Task: estimate the r²SCAN on HSE06 geometries result for magnesium on a lattice site (Mg_Si) in Si (charge +1, spin 3/2, about Td symmetry, nucleus: Si with 4 Si at 2.35 to 2.36 Å, 5.93 Å from the atom with the most spin, mean of 12 alike) (remark: a mean over unlike nuclei or directions; the isotropic part lacks core polarization).
Answer: isotropic HFCC of ²⁹Si -5.24 MHz and b(²⁹Si) (A∥ = a + 2b) -1.64 MHz

Task: estimate the DD-PBE0 on HSE06 geometries result for gold at an interstitial site (Au_i) in β-Si3N4 (charge 0, spin 1/2, about C3h symmetry, nucleus: Si with 4 N at 1.73 to 1.77 Å, 2.7 Å from the atom with the most spin, mean of 3 alike) (remark: the isotropic part lacks core polarization).
Answer: isotropic HFCC of ²⁹Si 3.34 MHz and b(²⁹Si) (A∥ = a + 2b) -0.64 MHz